First-principles data

crystal & system & theory & remark & energy vs. the AbA Bc stacking [meV per unit cell] & d$_{int}$ (distance between the layers' facing atomic planes) [Å] & electrostatic potential difference (vacuum above minus vacuum below) [mV] \\
\hline
a bilayer of boron phosphide on MoSSe (Se-Mo-S from the bottom) midway between AbA Bc and AbA Ca stacking & sites lettered from the bottom, anions in capitals, strained to a common lattice & r²SCAN+rVV10 & not checked against measurements & 23.49 & 3.511 & -564.5 \\